Simulation summary

* TaTeS (P3m1): r2SCAN+rVV10 width of the hyperbolic range of photon energy 0.00 eV, chroma C* 7, lightness L* 63, redness a* 7, yellowness b* 0.00, least plasma energy over polarisations 1.94 eV
* YPd2Ge2 (I4/mmm, tetragonal): r2SCAN width of the hyperbolic range of photon energy 0.00 eV, chroma C* 10, lightness L* 73, redness a* 6, yellowness b* 7, least plasma energy over polarisations 4.63 eV
* Ni2SbTe (P-6m2, hexagonal): r2SCAN+rVV10 width of the hyperbolic range of photon energy 0.00 eV, chroma C* 21, lightness L* 82, redness a* -3, yellowness b* 20, least plasma energy over polarisations 5.20 eV
* Y2GeTe7 (Cmm2, orthorhombic): r2SCAN+D4 width of the hyperbolic range of photon energy 1.19 eV, chroma C* 12, lightness L* 71, redness a* 12, yellowness b* -4, least plasma energy over polarisations 0.76 eV
* MgHgCd (I4mm, tetragonal): r2SCAN width of the hyperbolic range of photon energy 0.00 eV, chroma C* 1, lightness L* 95, redness a* 1, yellowness b* 1, least plasma energy over polarisations 8.19 eV
* Cu2Al3 (P-3m1, trigonal): r2SCAN width of the hyperbolic range of photon energy 0.00 eV, chroma C* 2, lightness L* 81, redness a* 1, yellowness b* -2, least plasma energy over polarisations 5.80 eV
* BaHgGe (P63/mmc, hexagonal): r2SCAN width of the hyperbolic range of photon energy 0.00 eV, chroma C* 11, lightness L* 74, redness a* 7, yellowness b* 9, share of sunlight that a flat surface absorbs 52 %
* WNiP2 (P63/mmc): r2SCAN width of the hyperbolic range of photon energy 0.00 eV, chroma C* 3, lightness L* 74, redness a* 1, yellowness b* -3, least plasma energy over polarisations 3.41 eV
* LuMgPd2 (P4/mmm, tetragonal): r2SCAN width of the hyperbolic range of photon energy 0.00 eV, chroma C* 10, lightness L* 80, redness a* 0.00, yellowness b* 10, least plasma energy over polarisations 6.12 eV
* BaSnGe3 (I4mm): r2SCAN width of the hyperbolic range of photon energy 0.26 eV, chroma C* 4, lightness L* 82, redness a* -1, yellowness b* -4, least plasma energy over polarisations 1.78 eV
* C49 HfSi2: r2SCAN width of the hyperbolic range of photon energy 0.00 eV, chroma C* 1, lightness L* 78, redness a* -1, yellowness b* 1, least plasma energy over polarisations 2.70 eV
* HfTe3 (P21/m, monoclinic): r2SCAN width of the hyperbolic range of photon energy 0.46 eV, chroma C* 9, lightness L* 68, redness a* 2, yellowness b* 9, least plasma energy over polarisations 0.91 eV
* RbKSn4 (Cm, monoclinic): r2SCAN width of the hyperbolic range of photon energy 0.00 eV, chroma C* 3, lightness L* 72, redness a* 1, yellowness b* -3, share of sunlight that a flat surface absorbs 56 %
* BiTe2 (P-3m1, trigonal): r2SCAN width of the hyperbolic range of photon energy 0.00 eV, chroma C* 1, lightness L* 90, redness a* -1, yellowness b* 0.00, least plasma energy over polarisations 6.76 eV
* TiVSnC (P-3m1): r2SCAN+rVV10 width of the hyperbolic range of photon energy 0.00 eV, chroma C* 2, lightness L* 73, redness a* 1, yellowness b* -1, least plasma energy over polarisations 2.02 eV
* LiSr2Mg3 (P63/mmc, hexagonal): r2SCAN width of the hyperbolic range of photon energy 0.00 eV, chroma C* 18, lightness L* 91, redness a* -3, yellowness b* 17, least plasma energy over polarisations 3.86 eV